Simulation summary

When Ca3TiTa3N8 (space group R-3m) is calculated with r²SCAN, the calculated E_g is 0.00 eV.

When CrAuSn4 (space group P4/mcc) is calculated with r²SCAN, the calculated E_g is 0.00 eV.

When Pd2SnTe3 (space group #164) is calculated with HSE, the calculated E_g is 0.00 eV.

We ran r²SCAN on V2PdPt5 (space group #55) and found that its calculated E_g is 0.00 eV.

When La6Bi3Sb2Te (space group #12) is calculated with r²SCAN+rVV10, the calculated E_g is 0.00 eV.

When ordered AuTe1.5Se0.5 (space group #2) is calculated with HSE, the calculated E_g is 0.00 eV.

We ran r²SCAN on Ca3Cu8 (space group Im-3m) and found that its calculated E_g is 0.00 eV.

We ran HSE on AgIrS2 (space group #11) and found that its calculated E_g is 1.81 eV.

We ran HSE on KAc2(IO6)(O2) (space group #10) and found that its calculated E_g is 3.76 eV.

We ran r²SCAN on In3PaF8 (space group #221) and found that its calculated E_g is 2.29 eV.

We ran HSE on CrFe2SnC (space group #12) and found that its calculated E_g is 0.00 eV.

When CsLuP2S6 (space group P-1) is calculated with HSE, the calculated E_g is 3.47 eV.